Si(001) contacted by OsB<sub>2</sub> was studied in r²SCAN, where its γ<sub>int</sub> equals 1.24 J m⁻².

Within r2SCAN with hybrid band edges, a Ga<sub>2</sub>AsP channel with an a-Ta<sub>0.8</sub>Zr<sub>0.2</sub>O<sub>2.4</sub> dielectric (remark: a learned potential made the glass; this method failed its lab check) is found to have a conduction-edge offset (insulator relative to the semiconductor) of 0.809 eV and a valence-edge offset (barrier for holes) of 2.939 eV.